Calculations on a vertical arsenene/PbI2 heterostructure of monolayers with r2SCAN+rVV10 with HSE06 band edges yield an electron barrier from the lower sheet into the upper of 0.682 eV.
With r2SCAN+rVV10, we obtain for the hexagonal Ta5N6 (0001)/hexagonal Ta2GaC (0001) interface a work of separation of 3.07 J/m², a shortest distance across of 2.97 Å and a contact potential of -1.17 eV.
Calculations on P42/mnm TaO2(100) on Fm-3m PaAs(100) with r2SCAN+rVV10 yield a work of separation of 1.61 J/m², a shortest distance across of 2.08 Å and a contact potential of 0.951 eV.
Calculations on I-42m NiSi3P4(100) on P21/c TaON(100) with r2SCAN+rVV10 with HSE06 band edges yield a valence offset (film less substrate) of 1.73 eV and a conduction offset (film less substrate) of -0.436 eV.
With HSE06+SOC, we obtain for an AlSb/GaP0.1875Sb0.8125 heterostructure, (001) orientation, at the in-plane lattice constant of GaP0.1875Sb0.8125 an electron barrier from the first layer into the second of -0.297 eV, a hole barrier from the first layer into the second of -0.226 eV, a calculated first layer's gap of 1.25 eV and a calculated second layer's gap of 0.726 eV.
Calculations on the cubic Ir (110)/cubic Si (111) interface, lattice match 4 with r2SCAN+rVV10 (remark: this method failed a lab check: work of separation) yield a work of separation of 4.64 J/m².
Calculations on Fm-3m Fe3Al(100) on I-42m Cu2CdSiTe4(001) with r2SCAN+rVV10 (remark: this method failed a lab check: work of separation) yield a work of separation of 1.99 J/m².
With r2SCAN+rVV10, we obtain for the cubic InAs (110)/cubic PbF2 (110) interface a work of separation of 0.696 J/m², a shortest distance across of 2.13 Å and an interface dipole of 1.18 eV.
With r2SCAN+rVV10, we obtain for the face-centered cubic Pb (100)/orthorhombic SiS2 (010) interface (remark: this method failed a lab check: work of separation) a work of separation of 0.211 J/m².
Calculations on R-3m CuCrO2(1-102) on C2/m Ga2O3(100), fit 2 with r2SCAN+rVV10 with HSE06 band edges yield a valence offset (film less substrate) of 2.73 eV and a conduction offset (film less substrate) of 1.82 eV.
With r2SCAN+rVV10, we obtain for the hexagonal Mg (0001)/cubic Mo3Si (100) interface a work of separation of 2.33 J/m², a shortest distance across of 2.64 Å and a contact potential of -0.256 eV.
With r2SCAN+rVV10, we obtain for the cubic KZnF3 (100)/orthorhombic FeSe2 (101) interface a work of separation of 0.695 J/m², a shortest distance across of 2.55 Å and an interface dipole of 0.822 eV.
With HSE06 with r2SCAN's spin-orbit shift, we obtain for a vertical phosphorene/SiH heterostructure of monolayers a calculated lower sheet's gap of 2.91 eV and a calculated upper sheet's gap of 1.55 eV.
Calculations on ML SnSe on a Sb (0001) electrode with r2SCAN+rVV10 with HSE06 band edges (remark: this method failed a lab check: a barrier's change between two contacts, against spectra) yield an electron barrier of 0.823 eV and a hole barrier of 0.722 eV.
Calculations on the rhombohedral KBrO3 (11-20)/trigonal CaMg2As2 (0001) interface with r2SCAN+rVV10 yield a work of separation of 0.646 J/m², a shortest distance across of 2.05 Å and an interface dipole of -0.562 eV.
With r2SCAN+rVV10, we obtain for the rhombohedral NaTmS2 (0001)/cubic CaS (100) interface, lattice match 2 a work of separation of 0.403 J/m², a shortest distance across of 2.61 Å and an interface dipole of -0.723 eV.